Simulation summary

According to harmonic transition-state theory on r2SCAN+rVV10//rev-vdW-DF2, SiClN(C(CH3)(NCH3))(CH3)_ad → Me-amd_ad + SiCl_ad at the Si-terminated (011) surface of MnP-structured RhSi (b < a < c) (Me-amd: N,N'-dimethylacetamidinate) (remark: the same calculation in rev-vdW-DF2 missed its lab check on barriers) has a log10(k1/s⁻¹), forward step, T = 200 °C of 4.9, a log10(k1/s⁻¹), forward step, T = 300 °C of 6.4 and a log10(k1/s⁻¹), forward step, T = 400 °C of 7.4.
According to harmonic transition-state theory on optB88-vdW//rev-vdW-DF2, the reaction Ru(dmpd)* → Ru* + dmpd* on Ru(10-11) (dmpd: 2,4-dimethylpentadienyl) (remark: the same calculation in rev-vdW-DF2 missed its lab check on barriers; no saddle, as the path falls straight to the products) has a log10(k1/s⁻¹), forward step, T = 200 °C of 8.7, a log10(k1/s⁻¹), forward step, T = 300 °C of 9.4, a log10(k1/s⁻¹), forward step, T = 400 °C of 10.0 and a base-10 logarithm of the per-site reverse rate constant in s⁻¹ at 300 °C and unit coverages of 8.9.
According to harmonic transition-state theory on RPBE//rev-vdW-DF2, TiHN_ad → TiN_ad + H_ad on the (100) facet of TiN terminated by both N and Ti has a log10(k1/s⁻¹), forward step, T = 200 °C of -1.1, a log10(k1/s⁻¹), forward step, T = 300 °C of 1.4, a log10(k1/s⁻¹), forward step, T = 400 °C of 3.2 and a base-10 logarithm of the per-site reverse rate constant in s⁻¹ at 300 °C and unit coverages of 9.5.
According to harmonic transition-state theory on rev-vdW-DF2, the fragmentation of surface-bound Al(Me-amd)I into AlI and Me-amd adsorbates on the aluminum/scandium-terminated (111) face of Al3Sc (Me-amd: N,N'-dimethylacetamidinate) (remark: this method missed its lab check on barriers; DFT didn't follow the whole path) has a log10(k1/s⁻¹), forward step, T = 200 °C of 5.5, a log10(k1/s⁻¹), forward step, T = 300 °C of 6.4, a log10(k1/s⁻¹), forward step, T = 400 °C of 7.1 and a base-10 logarithm of the per-site reverse rate constant in s⁻¹ at 300 °C and unit coverages of 10.2.